ordered AuGa0.5Al1.5 [P-4m2]; DFT (r2SCAN); nearest neighbours (Au–Al) 2.59 Å; nearest neighbours (Au–Ga) 2.62 Å
EuCo2Al9 [P6/mmm]; DFT (r2SCAN); nearest neighbours (Co–Al) 2.26 Å; nearest neighbours (Eu–Al) 3.49 Å
Ba2InGa3 [Fmmm]; DFT (r2SCAN); nearest neighbours (Ga–Ga) 2.53 Å; nearest neighbours (In–Ga) 2.71 Å; nearest neighbours (Ba–Ga) 3.62 Å; nearest neighbours (Ba–In) 3.68 Å
Mg3PdPt12 [P4/mmm]; DFT (r2SCAN); nearest neighbours (Mg–Pt) 2.77 Å; nearest neighbours (Pd–Pt) 2.77 Å; nearest neighbours (Pt–Pt) 2.77 Å
CaPtAl2 [Cmcm]; DFT (r2SCAN); nearest neighbours (Pt–Al) 2.54 Å; nearest neighbours (Ca–Pt) 2.90 Å
MoCuAl2 [P4/mmm]; DFT (r2SCAN); nearest neighbours (Cu–Al) 2.65 Å; nearest neighbours (Mo–Al) 2.65 Å
NaCaAlCl6 [P312]; r²SCAN+rVV10; nearest neighbours (Al–Cl) 2.34 Å; nearest neighbours (Ca–Cl) 2.70 Å; nearest neighbours (Na–Cl) 2.83 Å
C11H14O2S [P2_1]; r²SCAN+rVV10; nearest neighbours (C–H) 1.08 Å; nearest neighbours (C–C) 1.39 Å; nearest neighbours (C–O) 1.42 Å; nearest neighbours (O–S) 1.50 Å
Zr3Ir5 [Cmmm]; DFT (r2SCAN); nearest neighbours (Zr–Ir) 2.71 Å
La3HfPd12 [P4/mmm]; DFT (r2SCAN); nearest neighbours (Hf–Pd) 2.79 Å; nearest neighbours (Pd–Pd) 2.79 Å; nearest neighbours (La–Pd) 2.93 Å
Na2PuSnS4 [P2/m]; DFT (r2SCAN); nearest neighbours (Sn–S) 2.74 Å; nearest neighbours (Pu–S) 2.77 Å; nearest neighbours (Na–S) 2.92 Å
LiHg2IO6 [R-3]; DFT (r2SCAN); nearest neighbours (I–O) 1.89 Å; nearest neighbours (Li–O) 2.18 Å; nearest neighbours (Hg–O) 2.23 Å
Ca3Mn2Ir2O12 [P1]; r²SCAN+U; nearest neighbours (Ir–O) 1.90 Å; nearest neighbours (Mn–O) 1.90 Å; nearest neighbours (Ca–O) 2.28 Å
Mg2HfRh5B2 [P4/mbm]; DFT (r2SCAN); nearest neighbours (Rh–B) 2.16 Å; nearest neighbours (Hf–Rh) 2.68 Å; nearest neighbours (Mg–B) 2.72 Å
VAtO5 [Cc]; r²SCAN+rVV10; nearest neighbours (V–O) 1.59 Å; nearest neighbours (At–O) 1.86 Å
Ag2TeO4 (silver tellurate) [Fddd]; DFT (r2SCAN); nearest neighbours (Te–O) 1.83 Å; nearest neighbours (Ag–O) 2.30 Å